DFT results

Crystal & Space group & System & Functional & Remark & Result & expt. \\
\hline
L12 LaPd3 & - & - & r²SCAN & - & average DOS within approximately ±0.4 eV of the Fermi level 0.249 states/eV per atom & - \\
Ti2Ni2SiGe & P21/m & pressurized to 8 GPa & GAM & doubtful: the average over energy may be far from the value at the Fermi level itself, and can even change the other way & average DOS within approximately ±0.4 eV of the Fermi level 0.530 states/eV per atom & - \\
In2SnGeGa2Se6 & Amm2 & +1.5% biaxial strain in the (001) plane & HSE06 & - & average DOS within approximately ±0.4 eV of the Fermi level 0.337 states/eV per atom & - \\
BaCd2 & Imma & - & r²SCAN & - & average DOS within approximately ±0.4 eV of the Fermi level 0.758 states/eV per atom; isotropic shear modulus μ (Hill approximation) 6.50 GPa; Young's modulus (Voigt–Reuss–Hill average) 18.18 GPa; isotropic Poisson ratio (VRH) 0.399; polycrystalline P-wave velocity 2.476 km s⁻¹; transverse elastic wave velocity in the polycrystal 1.016 km s⁻¹ & - \\
Mn3Rh & P-4m2 & +5.4% shear strain between [001] and [110] & TASK & - & average DOS within approximately ±0.4 eV of the Fermi level 0.481 states/eV per atom; largest on-site spin moment 3.750 Bohr magnetons & unstrained Mn3Rh (Pm-3m): ordered moment = 3.5 μB (for Mn, triangular structure, neutron diffraction) \\
Cd7S5SeTe & R3m & pressurized to 6 GPa & r²SCAN & - & average DOS within approximately ±0.4 eV of the Fermi level 0.086 states/eV per atom & - \\
Mn2Ru2PtNi3 & C2/m & at the lattice parameters of Mn2Fe2PtNi3 & GGA-PBEsol & - & average DOS within approximately ±0.4 eV of the Fermi level 1.070 states/eV per atom; largest on-site spin moment 3.006 Bohr magnetons & - \\
LaYScGaC & Pmmm & ε_biax = +1.6% in the (001) plane, all other strains zero & r²SCAN & - & average DOS within approximately ±0.4 eV of the Fermi level 0.445 states/eV per atom; E(ε) − E(0) 6.192 meV atom⁻¹; average in-plane stress (tensile positive) 2.652 GPa & - \\